Calculated properties

| crystal | symmetry | functional | result |
|---|---|---|---|
| Ta2NiS4 | P-3m1 | r2SCAN+rVV10 | magnitude of e²qQ/h at the Ta site 269 MHz; highest-frequency Ta NQR line 55.9 MHz |
| Na3Er2TmO6 | C2/m | r2SCAN shifted to the HSE06 gap | refractive index along c* at a wavelength of 589 nm 1.76; n (E ∥ b, λ = 589 nm) 1.86; na(589 nm) 1.86 |
| Zr3Ru4Al | Pmmm | r2SCAN | ΔHf -0.7 eV per atom |
| Chevrel phase LuMo6S8 | - | r2SCAN | ρλ along the worst axis 102 ×10⁻¹⁶ Ω m² |
| Hf2Al4C5 | R-3m | r2SCAN | CIELAB lightness 70; a* -5; yellowness (b*) 23; chroma in the CIE L*a*b* colour space 24 |
| RbLiZrF6 | P-31c | r2SCAN | mean atomic volume 17 Å^3/atom |
| Au3SnSb2 | I4/mmm | r2SCAN | CIELAB lightness 92; a* 0.00; yellowness (b*) 0.00; chroma in the CIE L*a*b* colour space 0.00 |
| Sr4Ga3Al | Pmm2 | r2SCAN | mean atomic volume 32 Å^3/atom |
| C10H18Cu2N4O10 | P-1 | r2SCAN+rVV10 shifted to the HSE06 gap | E_onset (direct absorption, α = 1/μm) 4.12 eV; computed absorption onset relative to the band gap 0.23 eV; E_onset (direct absorption, α = 10/μm) 5.02 eV; linear absorption coefficient (direct transitions, 589 nm) 0.00 per μm; ideal solar cell efficiency for a 0.5 μm thick absorber with direct absorption only 0.0 % |
| WFe22B6 | F-43m | r2SCAN | DOS at EF 0.59 per eV per atom |
| AcMg3P3 | R-3 | r2SCAN+rVV10 | hole effective mass in the ab plane 1.4 m0; hole eff. mass (c direction) 0.37 m0 |
| KLiBeF4 | P6_3 | r2SCAN | elastic constant C11 56.8 GPa; elastic constant C12 28.6 GPa; elastic constant C13 23.1 GPa; elastic constant C33 82.2 GPa; elastic constant C44 20.2 GPa |
| ScMg2Pd2 | C2/m | r2SCAN | Sc 3d partial density of states at the Fermi level per eV per Sc atom 0.73; Pd 4d partial density of states at the Fermi level per eV per Pd atom 0.10 |
| CsLiPbF6 | P312 | r2SCAN | n-type DOS effective mass 1.2 m0; effective density of states at the conduction band edge at room temperature 3.5e+19 cm⁻³; E_CB2 − E_CB1 4.27 eV; effective hole mass 6.5 m0; m*_DOS,h 12 m0; VB effective density of states at room temperature 1.1e+21 cm⁻³ |
| RbAgO2 | Cmcm | r2SCAN with spin–orbit coupling | spin splitting of the valence band 0.00 meV; valence-band spin-splitting coefficient α 0.00 eV Å; spin-orbit-induced spin splitting in the conduction band 0.00 meV; spin-splitting parameter α of the conduction band 0.00 eV Å |
| Y2Ru2Zn3 | C2/m | r2SCAN | elastic constant C46 8.9 GPa |
| V4FeRu3 | Pmmm | r2SCAN | ħω_p 4.55 eV; root-mean-square Fermi velocity 3.25 ×10⁵ m/s; interconnect figure of merit ρλ 8.41 ×10⁻¹⁶ Ω m²; ħω_p,min 3.87 eV; highest plasma frequency ωp in any direction 4.89 eV; product of resistivity and electron mean free path along the most favourable axis 7.29 ×10⁻¹⁶ Ω m² |
| CuHP2O6 | C2/c | r2SCAN+rVV10 | shortest H–O distance 1.19 angstrom; shortest P–O distance 1.48 angstrom; shortest Cu–O distance 1.85 angstrom |
| Ca6Pd2N | P21/c | r2SCAN | elastic constant C44 25.4 GPa; elastic constant C55 17.6 GPa; elastic constant C66 19.7 GPa; elastic constant C15 -1.8 GPa; elastic constant C25 -1.1 GPa; elastic constant C35 0.3 GPa |
| ZrTiW4 | F-43m | r2SCAN | optical reflectivity R at 450 nm 56 %; optical reflectivity R at 550 nm 59 %; optical reflectivity R at 633 nm 60 %; optical reflectivity R at 650 nm 59 % |
| Cs2RbPuF6 | Fm-3m | r2SCAN+U | mean Bader effective charge QB of Cs 0.93 e; mean Bader effective charge QB of Rb 0.90 e; mean Bader effective charge QB of Pu 2.26 e; mean Bader effective charge QB of F -0.83 e |
| Sc4Mg3In2 | P-3m1 | r2SCAN | Vzz at the In nucleus 5.25 ×10²¹ V/m²; In quadrupolar asymmetry parameter ηQ 0.00; magnitude of e²qQ/h at the In site 98.1 MHz; highest-frequency In NQR line 16.3 MHz |
| HfPdZn | P4/mmm | r2SCAN | mean Bader effective charge QB of Hf 1.43 e; mean Bader effective charge QB of Pd -1.12 e; mean Bader effective charge QB of Zn -0.31 e |
| Ba4Se3S | Cmmm | r2SCAN | electronic band gap at the r2SCAN level without SOC 2.38 eV |